Calculated properties

Formula  System  Functional  Atoms-in-molecules (AIM) charge of the reacting Mo atom at the transition state [e]  Atoms-in-molecules (AIM) charge of the reacting C atom at the transition state [e]  Atoms-in-molecules (AIM) charge of the reacting H atom at the transition state [e]
Mo(110) (clean surface)  reaction Ru(dmpd)2 → C14H21Ru* + H* (by C-H scission; Ru(dmpd)2 = bis(2,4-dimethylpentadienyl)ruthenium), slab cell with a surface area of 1.12 nm²  r²SCAN+rVV10  0.30  -0.60  -0.16